DFT results

According to optB88-vdW, rhombohedral In$_{2}$O$_{3}$ (remark: doubtful: it includes the strain energy of another functional's geometry) has a total energy with respect to the Pbca structure of -7.57 meV/atom.

According to PET-OMat-S (machine-learned potential), hexagonal PdSe$_{2}$ (space group No. 194) (remark: doubtful: it includes the strain energy of another functional's geometry) has a total energy with respect to the Pbca structure of 248.0 meV/atom.

At the PET-OMat-S (machine-learned potential) level, CdSb (space group P63mc) shows a total energy with respect to the Pbca structure of 191.3 meV/atom.

At the MACE-MPA-0 (machine-learned potential) level, baddeleyite-type HfO$_{2}$ shows a total energy with respect to the Pbca structure of -7.94 meV/atom.